- Ni_6 cluster on the clean distorted cubic TaN(100) surface, best structure from the search, no reaction with the substrate: PBEsol (remark: the same calculation in r2SCAN+rVV10 missed its lab check; rests on an intact structure that is metastable against reacting with the surface; a soft, vacancy-free slab, unlike the real crystal; the flat form isn't level) Eb/n relative to isolated adatoms (positive = attractive) 0.66 eV, binding energy of one atom to the rest of the adsorbed cluster, relative to an isolated adatom (positive if bound) 0.87 eV, E_form per atom (vs. bulk metal) 0.83 eV, cluster binding energy per atom with respect to atoms in vacuum (> 0 if bound) 4.63 eV, dissociation energy into adsorbed 4-atom and 2-atom clusters 0.93 eV, dissociation energy into adsorbed 3-atom and 3-atom clusters 1.00 eV
- gaseous SiH(NH2), name: amidohydridosilicon: PBE0-D3(BJ)//ωB97X-D3(BJ) (remark: not checked against measurements; more diffuse functions might bind the anion more; the ion is at best metastable) EA_adiab 0.07 eV, anion VDE 0.28 eV
- Σ5 (670)/(9-20)[001] asymmetric tilt boundary in an fcc Ir bicrystal: r²SCAN (remark: not checked against measurements) work of separation 4.88 J/m2
- amorphous indium gallium zinc oxide with an atomic ratio of In:Ga:Zn = 10:1:1, O atom (bonded to 3 In and 1 Zn; 3.05 Å from the defect) at an O vacancy holding one H (charge +1; as H on metal; the missing O was bonded to 2 In, 1 Ga and 1 Zn; nearest metals In at 2.1 Å, Zn at 2.2 Å, In at 2.2 Å, Ga at 2.4 Å and In at 3.6 Å): LAK on r2SCAN geometries (remark: such values missed their lab check; a learned potential made the glass) C_Q (e²qQ/h) of ¹⁷O -1.67 MHz
- low-density non-crystalline InGaZnO4 (mass density 5.53 g/cm³), In atom (with a share of the trapped electrons; neighbours O at 2.13, 2.17, 2.21 and 2.27 Å; nearest metal In at 2.76 Å; 2.05 Å from the defect) at an O vacancy (charge 0; the missing O was bonded to 4 In; nearest metals In at 2.0 Å, In at 2.1 Å, In at 2.5 Å, In at 2.5 Å and Ga at 3.5 Å): HSE06 on r2SCAN geometries (remark: such values missed their lab check, which had only other elements; a learned potential made the glass) ¹¹⁵In C_Q 253 MHz, asymmetry parameter η of the electric field gradient tensor 0.87
- clean Si(100)-p(2×2) surface with asymmetric dimers, O atom (bonded to H and C, and to Si of the surface) of intact adsorbed iPrOH, surface coverage 0.85 nm⁻²: r2SCAN on r2SCAN+rVV10 geometries ground-state q_Bader(O) -1.30 e, QTAIM charge of O in the presence of the core hole, including the hole's charge -0.87 e, Bader electrons gained by the adsorbate upon core-hole creation (overestimates the charge transfer) 0.23
- monoclinic HfO2 in P21/c, interstitial Ir, net spin 0 μB at charge +1 and 1 μB at charge 0: r²SCAN (remark: one charge is never the lowest (negative U); the host also self-traps holes; such values missed their lab check) emission FWHM at 0 K for hole capture in charge state 0 0.51 eV
- t-zirconia, silver interstitial: DD-RSH-CAM (remark: a lower state may be missing; a further charge may be stable; this method missed its lab check) highest stable charge state 4 e, lower end of the stable charge-state range -1 e
- an extra Mo atom in amorphous Pd80Si20, relaxed from the largest voids, mean over sites: r²SCAN (remark: this method missed its lab check; a learned potential made the glass; the electronic state varies in some hops; single hops understate the barrier to diffusion) energy barrier of the most facile single hop 0.96 eV
- CHCHCCHC* dissociation into CHCCCHC* and H* on the Si-terminated C49-TiSi2(021) surface (a < c < b): optB88-vdW//rev-vdW-DF2 (remark: the same calculation in rev-vdW-DF2 missed its lab check; the saddle has no imaginary mode on a rigid slab) activation energy from the adsorbed reactant 1.93 eV
- an isolated pair of neutral Sc and Rb atoms, lowest electronic state found, spin-unrestricted: scalar-relativistic PBE0 (remark: unlike r2SCAN's) N↑ − N↓ at 0.9 Å separation 2, N↑ − N↓ at 1.1 Å separation 4, N↑ − N↓ at 1.2 Å separation 2
- the transition state of the gas-phase reaction Hf(CH3O)3Cp + SiH(NH2)3 → HfH(CH3O)2Cp + Si(NH2)3(OCH3), singlet path; second reactant: a molecular model of a hydride on nitride; surface modeled: silicon nitride: ωB97X-D3(BJ) (remark: another of the model's groups binds in the highest saddle, which may lie too low) imaginary-mode wavenumber (magnitude) 86 cm⁻¹, length of the additional Hf-Si bond between the two reactants 2.86 Å, order of the additional hafnium-silicon bond between the two reacting species from Mayer analysis 0.23, length of the additional Hf-N bond between the two reactants 2.37 Å, order of the additional hafnium-nitrogen bond between the two reacting species from Mayer analysis 0.43, Hirshfeld group charge Q of the atoms originating from the first reactant -0.03 e
- β-Si3N4(0001) with mixed NH2 (6.0 per nm²) and NH (6.0 per nm²) termination, reaction N-Hf(NEtMe)3* + NH3 + NH3 → N-Hf(NH2)(NEtMe)2* + HNEtMe + NH3 (co-reactant's ligand exchange; following N-H* + Hf(NEtMe)4 → N-Hf(NEtMe)3* + HNEtMe; the grafted Hf is bonded to one NH and one NH2 of the surface), 1.50 nm² surface cell: ωB97M-V//r2SCAN+rVV10 (remark: not checked against measurements) binding energy of both co-adsorbed molecules before reaction, negative if bound -0.83 eV, ΔE_rxn from the separated reactants to the separated products 0.41 eV, best-site reaction energy including product desorption, from separated reactants to separated products (best of the sites found) -0.10 eV, ΔE_rxn from the separated reactants to the adsorbed products, prior to desorption -0.42 eV, total desorption energy of the two gaseous products 0.84 eV
- gas-phase reaction HCl + Si(OH)3(Si(OH)3) → SiH(OH)3 + SiCl(OH)3, second reactant: a molecular model of an oxygen vacancy, which is an Si-Si bond; surface modeled: silica: CCSD(T)//ωB97X-D3(BJ) (remark: not checked against measurements) ΔH‡ (298 K, singlet path, vs. separated reactants) 88.9 kJ/mol
- gas-phase abstraction Rh(cod)Cp + H → Rh(cyclo[CH2CH2CHCHCH2CHCHCH])Cp + H2, cod: 1,5-cyclooctadiene: ωB97M-V//ωB97X-D3(BJ) (remark: this method missed its lab check on transition metals' reaction enthalpies) ΔH_rxn at 298 K -60.0 kJ/mol, ΔrG(100 °C, 1 bar) -70.2 kJ/mol, ΔrG(200 °C, 1 bar) -73.2 kJ/mol, ΔrG(300 °C, 1 bar) -76.4 kJ/mol, ΔrG(400 °C, 1 bar) -79.6 kJ/mol
- elementary step TiNBr3* → TiNBr2* + Br* at the N/Ti-terminated (100) surface of TiN: rev-vdW-DF2 (remark: this method puts whole depositions too far uphill) reaction energy E_rxn, non-interacting separate adsorbates 0.21 eV
- zinc-blende GaAs in F-43m, Pb on Ga's site, charge +1, no free-carrier scattering, 1e20 defects/cm³, 300 K, relaxation-time approximation: PBEsol (partly with r2SCAN force constants) + T-matrix and Boltzmann transport (remark: the same calculation in r2SCAN missed its lab check on dopants that give free carriers; the defect's scattering is probably a little low; from a small supercell, whose images affect the defect strongly) 50% accumulation frequency of the lattice thermal conductivity 1.7 THz, phonon MFP at 50% thermal conductivity accumulation 110 nm
- bare α-Al2O3(0001), ordered monolayer of the thiol C6H5F9S (R-SH → RS* + H*, R = 1H,1H,2H,2H-perfluorohexyl, H* on a surface anion), 2.04 molecules per nm², 2 per cell: rev-vdW-DF2 (remark: this kind of calculation missed its lab check; such tilts were far too large) average tail tilt angle from the surface normal 57 degrees
- densified amorphous SiO2, reaction Si-O + HF → Si-F + H-O of one molecule with one Si-O bond, lowest found in a search over such bonds: r2SCAN on r2SCAN+rVV10 geometries (remark: the same calculation in r2SCAN+rVV10 missed its lab check on reaction energies; the glass is a bond-switching model) E(product) − E(empty glass) − E(free molecule) -1.08 eV
- rock-salt magnesium oxide, phosphorus interstitial, [defect] = 1×10²⁰ cm⁻³, q = +3, ignoring scattering from mobile carriers: PBEsol (partly with r2SCAN force constants) + T-matrix and Boltzmann transport (remark: the same calculation in r2SCAN missed its lab check on dopants that give free carriers; the defect's scattering is probably a little low) lattice thermal conductivity suppression (1 − κL/κL,0) at 300 K 45 %, thermal resistivity increment ΔW (300 K) 15 m K/kW
- gaseous Si(NEt2)(OMe)2, name: (diethylamido)dimethoxosilicon: ωB97X-D3(BJ) zero-point energy correction 6.158 eV
- C vacancy near the interface of SiO2 on 4H-SiC(11-20), 4-fold Si-coordinated site in 4H-SiC, 3.8 Å away from interface 2: HISS (remark: one site in one model; includes a wider rearrangement of the stack; the same calculation in HSE06 missed its lab check) ε(+2/0) − E_VBM, 4H-SiC 1.45 eV
- amorphous In2O3, In atom (neighbours O at 2.07, 2.19, 2.25, 2.26 and 2.59 Å; H at 1.84 Å; nearest metal In at 3.23 Å; 1.84 Å from the defect) at an O vacancy holding two H (charge 0; as two H on metals; the missing O was bonded to 4 In; nearest metals In at 2.0 Å, In at 2.1 Å, In at 2.9 Å, In at 3.2 Å and In at 3.6 Å): r²SCAN (remark: not checked against measurements; a learned potential made the glass; the structure isn't a minimum in HSE06; with the core hole its sign may differ) In 1s XPS binding energy shift (initial-state approximation) referenced to the mean of all In sites in the defect-free film 0.54 eV, defect-induced initial-state shift in the In 1s binding energy of the same atom 0.27 eV
- defective CaTiO3 (perovskite, 8 f.u. cell, 1 Ca vacancy + 1 O vacancy), stress-free P1 cell, most stable ordering found, pseudocubic frame with a ≤ b ≤ c, single-domain state at 0 K, strain held fixed: r2SCAN+rVV10 with PBEsol's Born charges and ε∞ (remark: this method missed its lab check; functionals disagree over twofold along one direction; functionals give different space groups; the cell is polar, so this may be a frozen ferroelectric's response; r2SCAN+rVV10 overestimates undoped CaTiO3's permittivity) mean static relative permittivity 78.8, static relative permittivity along the a axis 70.2, b-axis static k value 46.7, c-axis static dielectric constant 120
- fluorinated (010)-oriented beta-phase Ga2O3, fluorine areal density 11.6×10¹⁴ cm⁻², ligand transfer F* + NbCl5 → Cl* + NbFCl4, which hands Cl to a top Ga atom (originally bonded to 3 F and 2 O), 1.37 nm² surface cell: ωB97M-V//r2SCAN+rVV10 (remark: r2SCAN+rVV10 missed its lab check on barriers; a higher saddle may lie on the way; a lower path may exist; the ligand ends on another atom; the surface is metastable, as it has a lower form) effective activation energy Ea,eff (largest uphill climb from any state to a later one, desorption included) 1.36 eV
- an isolated pair of neutral F and Os atoms, lowest electronic state found, head-on collision, by centre-of-mass energy: scalar-relativistic MP2 (remark: not checked against measurements) r_min at 300 eV 0.698 Å
- the aqueous cleavage of the B-N bond of B(OH)2-NHBH2 (a cluster model of boron nitride) by HF2⁻, 3 further explicit waters, etchant at 1 mol/L, associative path: PBE0-D3(BJ)/SMD//B3LYP-D4 (remark: this method missed its lab check; the change with temperature is unreliable) base-10 logarithm of the per-bond Eyring rate in s⁻¹ at 80 °C and an etchant concentration of 1 mol L⁻¹ 1.6
- amorphous indium gallium zinc oxide with an atomic ratio of In:Ga:Zn = 1:3:6, O atom (bonded to 1 Ga and 2 Zn; 2.47 Å from the defect) at an O vacancy holding two H (charge 0; as two H on metals; the missing O was bonded to 1 In, 1 Ga and 2 Zn; nearest metals Ga at 1.8 Å, Zn at 1.8 Å, Zn at 2.5 Å, In at 2.9 Å and Zn at 3.5 Å): r²SCAN (remark: not checked against measurements; a learned potential made the glass; includes a lasting rearrangement of the glass; with the core hole its sign may differ) O 1s XPS binding energy shift (initial-state approximation) referenced to the mean of all O sites in the defect-free film 0.03 eV, defect-induced initial-state shift in the O 1s binding energy of the same atom -0.31 eV
- CH2CH on CH3C-precovered Rh(111) (6.0 CH3C/nm²), surface cell area 1.01 nm²: rev-vdW-DF2 adsorbate net charge from Bader charge analysis -0.27 e, change in work function due to adsorption -0.07 eV, highest harmonic vibrational frequency of the adsorbate 2977 cm⁻¹
- ε-dititanium nitride, orientation-averaged, single crystal, diffuse surface scattering (p = 0): r2SCAN + a Boltzmann size-effect model (remark: not checked against measurements; its bulk resistivity comes from a calculation that missed its lab check) ρ(295 K) of a square wire, w = h = 5 nm 62.5 uOhm cm, ρ(295 K) of a square wire, w = h = 10 nm 45.3 uOhm cm, ρ(295 K) of a square wire, w = h = 20 nm 36.8 uOhm cm, ρ(295 K) of a square wire, w = h = 50 nm 32.1 uOhm cm
- an isolated pair of neutral Mg and Ge atoms, lowest electronic state found, relative to the separate atoms: scalar-relativistic PBE0 (remark: not checked against measurements) interaction energy at a separation of 0.5 Å 767.0 eV, interaction energy at a separation of 0.6 Å 452.7 eV, interaction energy at a separation of 0.7 Å 269.9 eV, interaction energy at a separation of 0.8 Å 160.5 eV, interaction energy at a separation of 0.9 Å 98.57 eV, interaction energy at a separation of 1 Å 63.09 eV
- bare Cu(111) surface, HfCl4 adsorbed on a full inhibitor layer of 3-hexyne (bound by hexyne → C6H9* + ½ H2; 2.7 per nm²), less one molecule per cell,, 1.48 nm² slab cell, gas phase at 10 Pa: transition-state theory on r2SCAN+rVV10 (remark: not checked against measurements; with estimated vibrations) lg θeq for molecular adsorption at 250 °C, with no reactions considered 0.0